Crystal  Case  Method  Remark  Result
near-interface Si dangling bond with three C back-bonds at SiO2/4H-SiC(11-20)  0.8 Å into the 4H-SiC from interface 2, total charge +1, reaction: Si-H → bare Si + H in a nearby bond  HISS  one path at one site in one model; the same calculation in HSE06 missed its lab check  energy of the transition state relative to the neutral passivated site alone and a hole at the valence edge of 4H-SiC 2.10 eV; energy of the final state relative to the neutral passivated site alone and a hole at the valence edge of 4H-SiC 1.74 eV
pseudomorphic Ir on Co(0001)  2 monolayers  r2SCAN+rVV10  -  workfunction 5.60 eV; minimum interatomic distance between the first monolayer and substrate Co 2.59 Å; mean Bader charge per first-layer atom -0.13 e; magnitude of the Hirshfeld spin population N↑ − N↓ per atom in the top layer 0.12 μ_B; surface d-band center vs. E_F, top layer -2.95 eV
amorphous Si3N4 film surface with NH2 and NH site densities of 4.3 and 4.3 nm⁻², respectively  reaction Mo(PhEt)2 → Mo(PhEt)* + PhEt (Mo(PhEt)2 = bis(ethylbenzene)molybdenum), surface cell area 1.16 nm²  r2SCAN+rVV10  this method missed its lab check on barriers; a lower path may exist; a structure isn't fully relaxed; from a constrained structure, not a true saddle; its edge-sharing tetrahedra may be unusually reactive; one patch of a glass that a learned potential made; the slab has a lower form  saddle-point energy relative to the isolated reactants 0.80 eV
monoclinic (P21/c) HfO2  clamped to the polar phase's (001) plane at 0% biaxial strain, in its own lowest orientation  RPA@r2SCAN on r2SCAN+rVV10 geometries  not checked against measurements  total energy relative to the ferroelectric orthorhombic (Pca2_1) film -38.0 meV per formula unit